Simulation summary

r2SCAN run on Hf3Ti4 (P63/m) finished: calculated VBM–CBM gap = 0.00 eV